Within r2SCAN+rVV10, Ni5GeGa in P4/mmm is found to have a volume of 11.9 Å³/atom. Within HISS, La4Ga2Sn3Ge3 in C2 is found to have a volume of 26.0 Å³/atom. Within r2SCAN, Sr2PtO4 in Cmmm is found to have a volume of 16.8 Å³/atom. Within MS2, SrZrN2 in R-3m is found to have a volume of 14.5 Å³/atom. Hg2SnSiAs4 in I-4 was studied in SevenNet-0 (machine-learned potential), where its volume equals 27.7 Å³/atom. Within PBEsol+U, Cd4ZnS5 in I-4m2 is found to have a volume of 23.5 Å³/atom. Within WC, NiGa2Se4 in P-42m is found to have a volume of 22.5 Å³/atom. CsRbAs2H2 in Cm was studied in PBEsol (remark: doubtful: it relaxed to a cell whose proportions differ from the given one's by over 8%), where its volume equals 26.3 Å³/atom.